First-principles data

amorphous SiO2 slab bearing 4.1 OH per square nanometer of surface, band of the antisymmetric C-H stretch of CH2 bonded to C and Si (mixed with the C-H stretch of CH2 bonded to two C; one mode per cell) at the reacting site before the step O-H* + O-Si(nPr)Cl2* → (O)2Si(nPr)Cl* + HCl (earlier: Si(nPr)Cl3 binds at O-H and loses Cl as HCl), slab model with a cell area of 1.5 nm² by rev-vdW-DF2 (remark: not checked against measurements; one small patch, and a learned potential made the glass) -> infrared intensity (per cell, field normal to the surface) 0.0 km/mol
Si(110) covered with hydrogen except at the reacting site, band of the Si-H stretch of SiH bonded to three Si (4 modes per cell) beside the reacting site before the step SiCl4(g) → SiCl3* + Cl* (at two bonded surface atoms (bare Si and bare Si)), slab model with a cell area of 1.3 nm² by rev-vdW-DF2 (remark: not checked against measurements) -> infrared intensity (per cell, field normal to the surface) 35 km/mol